With optB88-vdW//rev-vdW-DF2, we obtain for CH3C(CH2)N(a) → CH3C(CH)N(a) + H(a) on the Mo(321) facet (remark: the same calculation in rev-vdW-DF2 missed its lab check) an activation energy from the adsorbed reactant of 0.50 eV.